compound; space group; theory; remark; result
Fe2Ga9RuSc3; #123; DFT-r2SCAN; -; "maximum local moment m_max 2.20 μB; saturation magnetic polarisation Js 0.00 T; magnitude of the spin polarization at the Fermi level 0.00 %; magnetic energy difference ΔE = E_other − EFM (lowest-energy other order) -121 meV per magnetic atom"
AsCuF7Sr; #14; r2SCAN+rVV10; -; "maximum local moment m_max 0.76 μB; saturation magnetic polarisation Js 0.00 T; magnetic energy difference ΔE = E_other − EFM (lowest-energy other order) -1 meV per magnetic atom"
InO5RuSr; #12; DFT-r2SCAN; -; "maximum local moment m_max 1.57 μB; saturation magnetic polarisation Js 0.00 T; magnetic energy difference ΔE = E_other − EFM (lowest-energy other order) -17 meV per magnetic atom"
Be2V; #227; DFT-r2SCAN; the magnetic order is undecided; "maximum local moment m_max 0.43 μB; saturation magnetic polarisation Js 0.00 T; magnitude of the spin polarization at the Fermi level 0.00 %; magnetic energy difference ΔE = E_other − EFM (lowest-energy other order) -2.5 meV per magnetic atom"
CN4Ni2Zr; #25; r2SCAN+rVV10; the magnetic order is undecided; "maximum local moment m_max 1.03 μB; saturation magnetic polarisation Js 0.03 T; magnitude of the spin polarization at the Fermi level 11 %"
Co3Rh5; #194; DFT-r2SCAN; the magnetic order is undecided; "maximum local moment m_max 2.09 μB; saturation magnetic polarisation Js 0.75 T; magnitude of the spin polarization at the Fermi level 20 %; magnetic energy difference ΔE = E_other − EFM (lowest-energy other order) 1 meV per magnetic atom"
Hg5NiPd6; #123; DFT-r2SCAN; -; "maximum local moment m_max 0.85 μB; saturation magnetic polarisation Js 0.04 T; magnitude of the spin polarization at the Fermi level 14 %; magnetic energy difference ΔE = E_other − EFM (lowest-energy other order) 63 meV per magnetic atom"
U3N5; P-1; DFT-r2SCAN; the magnetic order is undecided; "maximum local moment m_max 1.08 μB; saturation magnetic polarisation Js 0.31 T; magnitude of the spin polarization at the Fermi level 100 %; magnetic energy difference ΔE = E_other − EFM (lowest-energy other order) 2 meV per magnetic atom"
KTiCd5; P3m1; DFT-r2SCAN; -; "maximum local moment m_max 0.82 μB; saturation magnetic polarisation Js 0.00 T; magnitude of the spin polarization at the Fermi level 1 %"